## OH-terminated α-cristobalite SiO2(101) with 4.9 single Si-OH groups per nm², band of the rock of CH3 bonded to N (mixed with the antisymmetric deformation of CH3 bonded to N; the highest in wavenumber of 3 such; 2 modes per cell) at the reacting site after the step O-H* + HfCp(NMe2)3 → O-Hf(C5H5)(NMe2)2* + HNMe2, simulation cell of 1.6 nm²
r²SCAN+rVV10 results
remark: such values missed their lab check in r2SCAN+rVV10; the product may have lower forms
mean harmonic wavenumber weighted by IR intensity: 1279 cm-1

## 4H-carborundum [P63mc], C_i–H_i complex, 4H polytype, charge -1, C1 symmetry, local vibrational mode: the 6th highest of 7 found about its light atoms, mostly of atoms other than the defect's H and C, in a phonon gap
r2SCAN results
remark: its lab check passed, but had no case like this; further local modes may be missing
harmonic frequency ω: 697 cm-1
ω_harm (¹²C → ¹³C at the defect's C): 696 cm-1
harmonic wavenumber (¹³C in place of ¹²C at a nearby C): 691 cm-1

## gaseous CoCl3⁺, quartet, rearranged, cation of: cobalt trichloride
ωB97X-D3(BJ) results
harmonic wave number ν̃ of vibration 1 of 6 in order of increasing energy: 8 cm-1
harmonic wave number ν̃ of vibration 2 of 6 in order of increasing energy: 48 cm-1
harmonic wave number ν̃ of vibration 3 of 6 in order of increasing energy: 66 cm-1
harmonic wave number ν̃ of vibration 4 of 6 in order of increasing energy: 171 cm-1
harmonic wave number ν̃ of vibration 5 of 6 in order of increasing energy: 493 cm-1
harmonic wave number ν̃ of vibration 6 of 6 in order of increasing energy: 567 cm-1

## elemental silicon, N_Si–N_i complex, charge 0, C2 symmetry, local vibrational mode: the 2nd highest of 4, shared by the defect's N and N
r2SCAN results
harmonic frequency ω: 781 cm-1
harmonic wavenumber for a supercell of 64 lattice sites with single-k-point sampling: 774 cm-1
harmonic vibrational wavenumber after double ¹⁴N → ¹⁵N substitution of the defect's two N atoms: 761 cm-1
harmonic frequency with one ²⁸Si atom 1.77 Å from the defect's N replaced by ³⁰Si: 778 cm-1

## monoclinic hafnium(IV) oxide, N_O–H_i complex, charge +2, at a 3-fold site of O, C1 symmetry, local vibrational mode: the 3rd highest of 3, mainly a stretch of O-N
PBEsol at r²SCAN's lattice results
remark: its lab check passed, but had no case like this
harmonic frequency ω: 878 cm-1

## bare AlN(10-10), band of the symmetric C-H stretch of CH3 bonded to N (2 modes per cell) at the reacting site after the step SiMe3(NMe2) → SiMe3* + NMe2*, 0.9 nm² cell
r²SCAN+rVV10 results
remark: the product may have lower forms
mean harmonic wavenumber weighted by IR intensity: 2894 cm-1
anharmonic frequency (Morse estimate): 2751 cm-1
vibrational wavenumber in the harmonic approximation with hydrogen exchanged for deuterium: 2078 cm-1

## surface-hydroxylated α-Al2O3(0001) with bridge-bonded OH at an areal density of 15.3 nm⁻², band of the Si-O stretch of O bonded to two Al and Si (mixed with the skeletal bend at Si bonded to three C and O; one mode per cell) at the reacting site after the step O-H* + SiMe3(NMe2) → O-SiMe3* + HNMe2, simulation cell of 1.4 nm²
PBEsol results
remark: such values missed their lab check in r2SCAN+rVV10; the product may have lower forms
harmonic frequency ω: 883 cm-1

## H–Ge(100)(2×1) with one Ge–H bond per dimer atom, band of the bend of GeH bonded to three Ge (8 modes per cell) at the reacting site after the step Ge-H* + Hf(NEtMe)4 → Ge-Hf(NEtMe)3* + HNEtMe, simulation cell of 1.3 nm²
rev-vdW-DF2 results
remark: the product may have lower forms
mean harmonic wavenumber weighted by IR intensity: 522 cm-1

## gaseous WOBr2, name: dibromooxotungsten
ωB97X-D3(BJ) results
remark: a ground state's spin is unsure
harmonic wave number ν̃ of vibration 1 of 6 in order of increasing energy: 68 cm-1
harmonic wave number ν̃ of vibration 2 of 6 in order of increasing energy: 93 cm-1
harmonic wave number ν̃ of vibration 3 of 6 in order of increasing energy: 176 cm-1
harmonic wave number ν̃ of vibration 4 of 6 in order of increasing energy: 265 cm-1
harmonic wave number ν̃ of vibration 5 of 6 in order of increasing energy: 310 cm-1
harmonic wave number ν̃ of vibration 6 of 6 in order of increasing energy: 1087 cm-1

## bare Co(0001), band of the antisymmetric C-H stretch of CH2 bonded to C and S (mixed with the antisymmetric C-H stretch of CH3 bonded to C; one mode per cell) at the reacting site after the step EtSH → SEt* + H* (EtSH dissociates at a bond to H), 0.8 nm² cell
r²SCAN+rVV10 results
remark: such values missed their lab check in r2SCAN+rVV10; the product may have lower forms
harmonic frequency ω: 3111 cm-1
anharmonic frequency (Morse estimate): 2979 cm-1
vibrational wavenumber in the harmonic approximation with hydrogen exchanged for deuterium: 2309 cm-1

## (0001) face of beta-Si3N4 carrying 6.0 NH2 sites and 6.0 NH sites per nm², band of the scissor of NH2 bonded to Si (3 modes per cell) at the reacting site before the step N-H* + Si(nPr)Cl3 → N-Si(nPr)Cl2* + HCl, simulation cell of 1.5 nm²
PBEsol results
remark: such values missed their lab check in r2SCAN+rVV10
mean harmonic wavenumber weighted by IR intensity: 1442 cm-1

## gaseous ScF2⁺, singlet, cation of: scandium difluoride
ωB97X-D3(BJ) results
harmonic wave number ν̃ of vibration 1 of 3 in order of increasing energy: 174 cm-1
harmonic wave number ν̃ of vibration 2 of 3 in order of increasing energy: 796 cm-1
harmonic wave number ν̃ of vibration 3 of 3 in order of increasing energy: 819 cm-1

## zinc-blende Si0.5Ge0.5 [F-43m], B_i center, an ordered alloy, charge -1, Cs symmetry, local vibrational mode: the 5th highest of 5 found about its light atoms, in a phonon gap
r2SCAN results
remark: its lab check passed, but had no case like this; the defect has a further local mode, which wasn't calculated; may depend on the cell's size and k-points
harmonic frequency ω: 270 cm-1
mode wavenumber in the harmonic approximation (defect B as B-10 rather than B-11): 272 cm-1
harmonic frequency with one ²⁸Si atom 2.06 Å from the defect's B replaced by ³⁰Si: 267 cm-1

## gaseous GeHBr⁻, doublet, anion of: bromogermylene
ωB97X-D3(BJ) results
harmonic wave number ν̃ of vibration 1 of 3 in order of increasing energy: 215 cm-1
harmonic wave number ν̃ of vibration 2 of 3 in order of increasing energy: 643 cm-1
harmonic wave number ν̃ of vibration 3 of 3 in order of increasing energy: 1811 cm-1

## gallium mononitride, Be_Ga–O_N complex, charge 0, C3v symmetry, local vibrational mode: the 2nd highest of 4, 2-fold degenerate, in a phonon gap
RPBE at r²SCAN's lattice results
remark: its lab check passed, but had no case like this
harmonic frequency ω: 482 cm-1

## OH-terminated amorphous InGaZnO4 (6.9 OH nm⁻²), band of the bend of OH bonded to Ga (the higher in wavenumber of 2 such; one mode per cell), simulation cell of 1.2 nm²
rev-vdW-DF2 results
remark: such values missed their lab check in r2SCAN+rVV10; one small patch, and a learned potential made the glass
harmonic frequency ω: 867 cm-1

## gaseous SnFBr2, name: dibromofluorotin
ωB97X-D3(BJ) results
harmonic wave number ν̃ of vibration 1 of 6 in order of increasing energy: 65 cm-1
harmonic wave number ν̃ of vibration 2 of 6 in order of increasing energy: 126 cm-1
harmonic wave number ν̃ of vibration 3 of 6 in order of increasing energy: 128 cm-1
harmonic wave number ν̃ of vibration 4 of 6 in order of increasing energy: 252 cm-1
harmonic wave number ν̃ of vibration 5 of 6 in order of increasing energy: 285 cm-1
harmonic wave number ν̃ of vibration 6 of 6 in order of increasing energy: 617 cm-1

## hydroxylated MgO(111), with 13.1 bridging OH per nm², loss peak (mostly the O-H stretch of OH bonded to three Mg) in the infrared difference spectrum (after less before, reacting groups only, field normal to the surface, 20 cm-1 line width) of the step O-H* + SiMe3(NMe2) → O-SiMe3* + HNMe2, simulation cell of 0.9 nm²
r²SCAN+rVV10 results
remark: such values missed their lab check in r2SCAN+rVV10; the product may have lower forms
harmonic frequency ω: 3901 cm-1

## HfZrO4 [Pc], Ga on Hf's site next to N on O's site, polar orthorhombic phase, Hf and Zr in alternate (001) planes, charge +2, at a 4-fold site of O, C1 symmetry, local vibrational mode: the only one
PBEsol at r²SCAN's lattice results
remark: its lab check passed, but had no case like this
harmonic frequency ω: 940 cm-1